Computed values

HISS gives a substitutional fluorine impurity (F_O) in an amorphous oxide of Ga and Zn in the atomic ratio 2:1 (at an O site with original bond lengths of 1.82 and 1.95 Å (Ga–O) and 1.98 Å (Zn–O), E_F at the CBM, relative to ½F2 and ½O2) (remark: a learned potential made the glass; not checked against measurements; one site in one model) a defect formation energy, q = +1 of 0.26 eV.